Calculated properties

LDA + Kubo-Greenwood on PBEsol geometries gives amorphous Co35Al65 (melt-quenched, begun with parallel moments, atoms at rest, two spin channels in parallel) (remark: the same calculation in PBEsol missed its lab check on glasses; spin mixing could raise it; a learned potential made the glass) a resistivity at 0 K of 195 uOhm cm. LDA + Kubo-Greenwood on PBEsol geometries predicts that randomly placed Ir atoms on Ni sites in NiSi (Pnma) (3.1 per 100 lattice sites, or 6% of the Ni sites, atoms at rest, averaged over directions) (remark: over 15% unsure, as the sampled cells differ) has an electrical resistivity in the T → 0 limit of 16.4 uOhm cm and a residual electrical resistivity normalized by defect concentration of 5.2 μΩ cm per % of sites.